Simulation summary

| Compound | System | Theory | Remark | Result |
|---|---|---|---|---|
| amorphous oxide of In and Zn in the atomic ratio 2:1 | Zn atom (bonded to 4 O at 1.91 to 1.98 Å), defect-free, quenched sample 6 | DFT (r2SCAN) | such values missed their lab check; a learned potential made the glass | C_Q (e²qQ/h) of ⁶⁷Zn 22.1 MHz; η_Q 0.22 |
| Sr-Ta co-doped m-HfO₂ (P21/c), 6.25 cat% Sr and 12.5 cat% Ta | stress-free, one quasi-random Hf26Ta4Sr2O64 cell | r2SCAN+rVV10 | - | one third of the trace of the static dielectric tensor at fixed strain 18.7; lowest principal clamped static permittivity ε^S 15.0; intermediate principal value of the clamped static dielectric tensor 19.9; largest principal static dielectric constant at fixed strain 21.2 |
| cubic boron nitride | N self-interstitial, net spin 1 μB at charge 0 and 0 μB at charge -1 | DFT (r2SCAN) | the carrier changes its orbital on the way; such barriers missed their lab check, and real ones can be far lower | classical barrier for electron capture at charge state 0 (configuration-coordinate diagram) 0.85 eV; Marcus barrier height for electron trapping at the defect with charge 0 0.88 eV; Marcus barrier for valence-band hole capture by the -1 charge state 1.69 eV |
| ferroelectric orthorhombic hafnium oxide | complex formed by a La-on-Hf substitution and a La-on-Hf substitution, charge -1, spin 1/2, about C1 symmetry, nucleus: La with 8 O at 2.22 to 3.01 Å, part of the defect, 6.37 Å from the atom with the most spin | DD-PBE0 on HSE06 geometries | this charge is never the stable one; the defect's images may have set the spin's place; the electron may be partly the host's own | integrated spin magnetization in the atom's Voronoi volume 0.000 electrons |